Simulation summary

monoclinic ZrO2 [P21/c], Nb on Zr's site next to a vacancy of O, charge 0, spin 1/2, on the O site with 4 Zr at a mean 2.21 Å, about C1 symmetry, nucleus: Zr with 6 O at 2.07 to 2.22 Å, 3.39 Å from the atom with the most spin by PBEsol on HSE06 geometries (remark: hardly checked against measurements for such a metal; the isotropic part is numerically unsure by about 3 MHz; the isotropic part lacks core polarization) => isotropic component of the ⁹¹Zr hyperfine tensor 10.3 MHz